DFT results

C₁₂H₈IN₃ (P-1, #2); r²SCAN+rVV10; formation energy: 0.20 eV/atom
C₃H₃F₃N₄ (P2₁/c, #14); HSE06; theoretical band gap: 5.42 eV
Ni₃Se₈ (R-3, #148); r2SCAN; formation energy: -0.23 eV/atom
BaV₁₂S₁₆ (Cm, #8); HSE06; theoretical band gap: 1.35 eV